clean W(100) surface, one impact of a neutral 15 eV He atom, incidence ⊥ surface, top-layer W 0.55 Å off the incident axis, another W 1.49 Å off it at depth 1.5 Å, slab T = 0 K, depth from the top host atom (+ below, − above) / r2SCAN molecular dynamics (remark: one trajectory, not a mean) / nearest-neighbor distance of the projectile at t = 14.3 fs: 1.74 Å / nearest-neighbor distance of the projectile at t = 17 fs: 2.18 Å / nearest-neighbor distance of the projectile at t = 22 fs: 2.72 Å / nearest-neighbor distance of the projectile at t = 27 fs: 3.03 Å / nearest-neighbor distance of the projectile at t = 29.5 fs: 3.35 Å / nearest-neighbor distance of the projectile at t = 34.5 fs: 3.80 Å
dimerized Si(100) (2×1) with a single H chemisorbed on every dimer atom, one impact of a neutral 25 eV Ar atom, incident along the normal, on a line that passes 0.35 Å from H 1.4 Å above the top and 0.28 Å from Si at the top, slab at 0 K, depths below the host's highest atom, negative above it / r2SCAN molecular dynamics (remark: one trajectory, not a mean) / nearest-neighbor distance of the projectile at t = 1.2 fs: 2.94 Å / nearest-neighbor distance of the projectile at t = 7.1 fs: 2.32 Å / nearest-neighbor distance of the projectile at t = 13.1 fs: 1.79 Å / nearest-neighbor distance of the projectile at t = 19.6 fs: 1.74 Å / nearest-neighbor distance of the projectile at t = 26 fs: 1.90 Å / nearest-neighbor distance of the projectile at t = 33.2 fs: 1.61 Å
bare Pt(111), one impact of a neutral 14.3 eV Xe atom, incident at 45° from the normal, on a line that passes 1.37 Å from Pt at the top and 0.74 Å from Pt at the top, slab at 0 K, depths below the host's highest atom, negative above it / r2SCAN molecular dynamics (remark: one trajectory, not a mean) / nearest-neighbor distance of the projectile at t = 83.8 fs: 2.02 Å / nearest-neighbor distance of the projectile at t = 91.5 fs: 2.10 Å / nearest-neighbor distance of the projectile at t = 147.8 fs: 2.58 Å / nearest-neighbor distance of the projectile at t = 202.4 fs: 3.47 Å / nearest-neighbor distance of the projectile at t = 238.6 fs: 3.96 Å / nearest-neighbor distance of the projectile at t = 293 fs: 4.72 Å
graphite(0001) surface, one impact of a neutral 14 eV Ar atom, impact at 60° to the surface normal on a slab at 0 K, incoming line at perpendicular distances of 1.38 and 1.31 Å from two uppermost C atoms, depth positive below the highest host atom and negative above / r2SCAN molecular dynamics (remark: one trajectory, not a mean) / nearest-neighbor distance of the projectile at t = 1.3 fs: 3.49 Å / nearest-neighbor distance of the projectile at t = 9.2 fs: 3.20 Å / nearest-neighbor distance of the projectile at t = 17.1 fs: 2.83 Å / nearest-neighbor distance of the projectile at t = 25.1 fs: 2.48 Å / nearest-neighbor distance of the projectile at t = 33.4 fs: 2.35 Å / nearest-neighbor distance of the projectile at t = 42.1 fs: 2.18 Å